With HSE03, we obtain for an isolated sheet of SnGeSb4Te8 (+2% uniaxial strain along a shortest lattice vector) an electron affinity of 4.38 eV.
Calculations on an isolated sheet of Sc2Ge2Se5 with DFT (PBE) yield an electron affinity of 4.88 eV.
With PBE+D3(BJ), we obtain for an isolated sheet of Sn2SO (remark: doubtful) an electron affinity of 3.45 eV.
With r2SCAN meta-GGA, we obtain for an isolated sheet of GaInSSe (-0.5% biaxial strain in its plane) (remark: doubtful) an electron affinity of 4.25 eV.
With DFT (PBEsol), we obtain for an isolated sheet of ordered In0.5Ga0.5Se (remark: doubtful) an electron affinity of 4.39 eV.
Calculations on an isolated sheet of Sn2Ge2Se5S3 (+1.2% biaxial strain in its plane) with DFT (PBE) (remark: doubtful) yield an electron affinity of 5.44 eV.
With optB86b-vdW, we obtain for a sheet of InSbSe2Te (on the lattice of BiSbSe2Te) (remark: doubtful) an electron affinity of 5.18 eV.
With PBEsol+D3+SOC, we obtain for an isolated sheet of InSbTe3 (+0.75% biaxial strain in its plane) (remark: doubtful) an electron affinity of 4.57 eV.
Calculations on a sheet of BAs with DFT (PBE) yield an electron affinity of 4.10 eV.
With LAK, we obtain for an isolated sheet of molybdenum disulphide (+0.5% biaxial strain in its plane) an electron affinity of 4.27 eV.
With PBE+SOC, we obtain for an isolated sheet of ReVS4 an electron affinity of 4.44 eV.
Calculations on an isolated sheet of Ga6TeSe2S3 (-0.8% uniaxial strain along a shortest lattice vector) with DFT (PBEsol) (remark: doubtful) yield an electron affinity of 4.13 eV.
With r2SCAN meta-GGA, we obtain for an isolated sheet of Ga4TeSeS2 (remark: doubtful) an electron affinity of 3.97 eV.
Calculations on a sheet of BeSiCSe (on the lattice of BeSiCTe) with RPBE+D3+SOC (remark: doubtful) yield an electron affinity of 4.34 eV.
With DFT (PBEsol), we obtain for an isolated sheet of germanium selenide (-1.5% biaxial strain in its plane) an electron affinity of 3.42 eV.
With r2SCAN meta-GGA, we obtain for an isolated sheet of HfSSe (+0.5% biaxial strain in its plane) (remark: doubtful) an electron affinity of 4.88 eV.
Calculations on a sheet of TiZr2S6 (+2.4% uniaxial strain in its plane, at right angles to a shortest lattice vector, other dimensions held) with DFT (PBEsol) yield an electron affinity of 5.60 eV.
Calculations on an isolated sheet of ZrHfS2Se2 (-1% biaxial strain in its plane) with revPBE yield an electron affinity of 5.18 eV.
Calculations on an isolated sheet of phosphorus with DFT-LDA yield an electron affinity of 4.46 eV.
With HSE06 hybrid DFT, we obtain for a sheet of WS2 (+2% biaxial strain in its plane) an electron affinity of 4.19 eV.
With LAK, we obtain for an isolated sheet of Sn2TiSe6 (+3% uniaxial strain along a shortest lattice vector, other dimensions held) an electron affinity of 5.63 eV.
With r2SCAN meta-GGA, we obtain for an isolated sheet of BiAs5Se2Te7 an electron affinity of 4.52 eV.
Calculations on an isolated sheet of germanium telluride with r2SCAN meta-GGA yield an electron affinity of 3.30 eV.
With DFT (PBEsol), we obtain for an isolated sheet of titanium disulfide (on the lattice of TiSe2) an electron affinity of 5.88 eV.